Within OFR2, P substituting for C in HfW2C2 [R-3m] (1 in 14) (remark: doubtful: it includes the strain energy of another functional's geometry) is found to have a substitution energy of 1.51 eV. The (10-10) surface of Zn₂MgO₃ [P-3m1, #164] (10.4 Å thick) was studied in TM (remark: doubtful: it includes the strain energy of another functional's geometry), where its surface energy equals 2.75 J/m². Within vdW-DF-cx, cobalt on the mercury site in β-mercuric sulfide [F-43m, #216] (on 1 of 16 sublattice sites) is found to have a theoretical gap between filled and empty levels of 0.000 eV. Within HSE06, phosphorus on the bismuth site in BiSn₂Ba₅ [Fmmm, #69] (on 1 of 4 sublattice sites) (remark: doubtful: it includes the strain energy of another functional's geometry) is found to have a substitution energy of 0.77 eV.